DFT results

| Compound | Case | Theory | Remark | Decadic logarithm of the rate per available site in 1/s, from the gas phase over the barrier, at 1 Torr and 300 °C | Decadic logarithm of the rate per available site in 1/s, from the gas phase over the barrier, at 1 Torr and 400 °C | Decadic logarithm of the rate per available site in 1/s, from the gas phase over the barrier, at 1 Torr and 500 °C | log10 of the surface reaction rate constant in s⁻¹, starting from the adsorbed state, at 300 °C | log10 of the surface reaction rate constant in s⁻¹, starting from the adsorbed state, at 400 °C | log10 of the surface reaction rate constant in s⁻¹, starting from the adsorbed state, at 500 °C |
|---|---|---|---|---|---|---|---|---|---|
| adatom-reconstructed clean Ge(111)-2×2 | reaction SiH3CH3(g) → SiH3* + CH3* (dissociative adsorption; SiH3 goes to the Ge rest atom and CH3 to the Ge adatom) at an adatom and the nearest rest atom (bare Ge and bare Ge), 1.66 nm² cell | transition-state theory on r2SCAN+rVV10 | this method missed its lab check on barriers | -10.3 | -8.5 | -7.2 | -3.0 | -1.0 | 0.5 |